{"compound": "Sc4AsS2", "space_group": "Cmcm", "method": "r2SCAN+rVV10", "net magnetization [Bohr magnetons per atom]": 0.0}